Crystal & Symmetry & Case & Method & Result \\
\hline
cubic Na$_{8}$TiAs$_{4}$ & Fd$\bar{3}$m, no. 227 & interstitial hydrogen atom & the study of a defect (r2SCAN, against HSE06's band edges) & formation energy of H_i⁺ at the VBM 0.59 eV; ΔE$_{f}$ of the defect at midgap under optimal growth conditions for its formation 0.95 eV \\
orthorhombic Ca$_{4}$SnSe$_{2}$S$_{3}$ & Cmcm, no. 63 & interstitial hydrogen atom & r2SCAN+rVV10, against HSE06's band edges & formation energy of H_i⁺ at the VBM 1.38 eV \\
SnSb2I2 & P-3m1 & interstitial H & r2SCAN+rVV10, against HSE06's band edges & formation energy of H_i⁺ at the VBM 1.58 eV \\
2H-AuAlO$_{2}$ & - & interstitial hydrogen atom & r2SCAN+rVV10, against HSE06's band edges & formation energy of H_i⁺ at the VBM 0.98 eV \\
TaTe2Cl6 & P-1 & interstitial H & r2SCAN+rVV10, against HSE06's band edges & formation energy of H_i⁺ at the VBM -0.47 eV \\
orthorhombic mercury oxide & - & interstitial hydrogen atom & the study of a defect (r2SCAN+rVV10, against HSE06's band edges) & formation energy of H_i⁺ at the VBM -1.14 eV; ΔE$_{f}$ of the defect at midgap under optimal growth conditions for its formation 0.50 eV \\
orthorhombic BeCN$_{2}$ & Cmc2$_{1}$, no. 36 & interstitial hydrogen atom & r2SCAN+rVV10, against HSE06's band edges & formation energy of H_i⁺ at the VBM -0.40 eV \\
hexagonal Al$_{2}$C & P6$_{3}$/mmc, no. 194 & interstitial hydrogen atom & r2SCAN, against HSE06's band edges & formation energy of H_i⁺ at the VBM 0.47 eV \\
orthorhombic Ca$_{3}$BiI$_{3}$ & Pmmm, no. 47 & interstitial hydrogen atom & the study of a defect (r2SCAN+rVV10, against HSE06's band edges) & formation energy of H_i⁺ at the VBM 1.23 eV \\
BeWN2 & P63mc & interstitial H & r2SCAN, against HSE06's band edges & formation energy of H_i⁺ at the VBM 1.91 eV \\
tetragonal Hg$_{2}$GeSiAs$_{4}$ & I$\bar{4}$, no. 82 & interstitial hydrogen atom & r2SCAN+rVV10, against HSE06's band edges & formation energy of H_i⁺ at the VBM 1.07 eV \\
cubic CaSnTe$_{2}$ & Fd$\bar{3}$m, no. 227 & interstitial hydrogen atom & r2SCAN+rVV10, against HSE06's band edges & formation energy of H_i⁺ at the VBM 1.28 eV \\
Cu2MgSnSe4 & I-4 & interstitial H & r2SCAN, against HSE06's band edges & formation energy of H_i⁺ at the VBM 0.99 eV \\
tetragonal MgHfN$_{2}$ & I4$_{1}$/amd, no. 141 & interstitial hydrogen atom & r2SCAN, against HSE06's band edges & formation energy of H_i⁺ at the VBM 0.04 eV \\
BeSiAs2 & Pna21 & interstitial H & r2SCAN, against HSE06's band edges & formation energy of H_i⁺ at the VBM 1.49 eV \\
hexagonal ZnWN$_{2}$ & P6$_{3}$/mmc, no. 194 & interstitial hydrogen atom & r2SCAN, against HSE06's band edges & formation energy of H_i⁺ at the VBM 2.31 eV \\
tetragonal AgCuHgSnS$_{4}$ & I$\bar{4}$, no. 82 & interstitial hydrogen atom & r2SCAN, against HSE06's band edges & formation energy of H_i⁺ at the VBM 0.55 eV \\
orthorhombic K$_{2}$Cu$_{2}$HfTe$_{4}$ & C222, no. 21 & interstitial hydrogen atom & the study of a defect (r2SCAN, against HSE06's band edges) & formation energy of H_i⁺ at the VBM 1.30 eV; ΔE$_{f}$ of the defect at midgap under optimal growth conditions for its formation 1.64 eV \\
orthorhombic HgIn$_{4}$Se$_{3}$ & Pmn2$_{1}$, no. 31 & interstitial hydrogen atom & r2SCAN+rVV10, against HSE06's band edges & formation energy of H_i⁺ at the VBM 1.21 eV \\
Rb2Cu2HfTe4 & P42/mcm & interstitial H & the study of a defect (r2SCAN, against HSE06's band edges) & formation energy of H_i⁺ at the VBM 1.20 eV \\
HgBeTe₂ & Pna2₁ & Hᵢ defect & the study of a defect (r2SCAN+rVV10, against HSE06's band edges) & formation energy of H_i⁺ at the VBM 1.13 eV; ΔE$_{f}$ of the defect at midgap under optimal growth conditions for its formation 1.78 eV \\
argyrodite Ag$_{8}$GeS$_{6}$ & - & interstitial hydrogen atom & r2SCAN, against HSE06's band edges & formation energy of H_i⁺ at the VBM 0.07 eV \\
alpha-germanium(II) sulfide & - & interstitial hydrogen atom & r2SCAN+rVV10, against HSE06's band edges & formation energy of H_i⁺ at the VBM 0.57 eV \\